r2SCAN+U predicts that FeOF (Pmc21, no. 26) has an average Bader volume per Fe atom of 7.7 Å3, an average Bader volume per O atom of 12.9 Å3 and an average Bader volume per F atom of 12.4 Å3.
r2SCAN predicts that Li2Cu2NpSe4 (C2/m, no. 12) has an average QTAIM charge of Li of 0.91 e, an average QTAIM charge of Cu of 0.34 e, an average QTAIM charge of Np of 1.83 e and an average QTAIM charge of Se of -1.08 e.
r2SCAN gives KLiCu2Se2 (P-3m1, no. 164) an average QTAIM charge of K of 0.79 e, an average QTAIM charge of Li of 0.89 e, an average QTAIM charge of Cu of 0.21 e and an average QTAIM charge of Se of -1.05 e.
r2SCAN predicts that Ca3UHf2N6 (C2/m, no. 12) has a calculated Eg of 0.0 eV.
r2SCAN predicts that CeFe2Ge2 (I4/mmm) has a cell volume per atom of 18 A^3/atom.
r2SCAN+U shifted to the HSE06 gap gives Fe4O2(O3)(AsO4)3(O2)2 (Cmm2, no. 35) a refractive index along the a axis at 589 nm of 1.76, a refractive index at 589 nm for light polarized along b of 1.62 and an index of refraction along c at a wavelength of 589 nm of 1.60.
r2SCAN predicts that Pd8Ga2Ge (Immm) has a cell volume per atom of 15 A^3/atom.
r2SCAN+rVV10 predicts that Sr2Au2SbAs (P-6m2, no. 187) has a bulk modulus B0 of 61 GPa.